[scalar-relativistic MP2] pair of neutral C and Ag atoms in vacuum, energies in the center-of-mass system, classical scattering by the repulsive branch of the lowest state identified (remark: not checked against measurements): transport cross section at 100 eV = 2.44 Å², transport cross section at 300 eV = 1.47 Å², transport cross section at 1000 eV = 0.720 Å², transport cross section at 3000 eV = 0.315 Å²
[scalar-relativistic PBE0] pair of neutral Cl and Re atoms in vacuum, energies in the center-of-mass system, classical scattering by the repulsive branch of the lowest state identified (remark: not checked against measurements): transport cross section at 100 eV = 4.10 Å², transport cross section at 300 eV = 2.57 Å², transport cross section at 1000 eV = 1.38 Å², transport cross section at 3000 eV = 0.712 Å²